Computed values

[RPBE//rev-vdW-DF2] N2O* dissociation to NO* + N* on CO/Mo(110) with 10.7 CO species/nm², surface cell area 1.12 nm² (remark: the barrier may be too high, as the path starts above the reactants' lowest state; the clean surface's value is doubtful): energy of the transition state less that on the clean surface, both relative to the gas = 2.07 eV
[optB88-vdW//rev-vdW-DF2] the reaction HCOOH* → CHOH* + O* on Ru(10-15) precovered with 1.8 (EtCp) per nm², 1.69 nm² cell (remark: the same calculation in rev-vdW-DF2 missed its lab check on clean surfaces' barriers; the clean surface was searched harder than the layer; the clean surface's cell may differ in width): energy of the transition state less that on the clean surface, both relative to the gas = 0.04 eV
[RPBE//rev-vdW-DF2] surface reaction N2O* → NO* + N* over Ir(111) in the presence of 3.1 adsorbed acac groups per nm², 1.61 nm² cell, acac: acetylacetonate (remark: the layer has a lower arrangement that the search missed; the barrier may be far too high, as the path may not begin at the reactant's lowest pose; the search may have missed a lower arrangement of the layer; the clean surface's cell may differ in width): energy of the transition state less that on the clean surface, both relative to the gas = 0.77 eV
[r²SCAN+rVV10//rev-vdW-DF2] reaction Rh(hfac)(CO)2* → Rh(CO)2* + hfac* on Rh(211) precovered with 5.6 Al per nm², 1.78 nm² cell, hfac: hexafluoroacetylacetonate (remark: the same calculation in rev-vdW-DF2 missed its lab check on clean surfaces' barriers; the slab's lower magnetic state isn't used; it binds differently on the clean surface; DFT didn't follow the whole path; the clean surface's value is doubtful): energy of the transition state less that on the clean surface, both relative to the gas = 0.00 eV